{"compound": "Cs2LiCl3", "space_group": "Cmcm, no. 63", "method": "r²SCAN+rVV10", "formation energy [eV per atom]": -2.26}
{"compound": "LiW2CN2", "space_group": "P6_3/mmc, no. 194", "method": "DFT (PBE)", "formation energy [eV per atom]": -0.44}
{"compound": "Sr4C2Cl5", "space_group": "Immm, no. 71", "method": "r²SCAN+rVV10", "formation energy [eV per atom]": -2.03}
{"compound": "Ta2O3I4", "space_group": "I4_1, no. 80", "method": "DFT (r2SCAN)", "formation energy [eV per atom]": -1.71}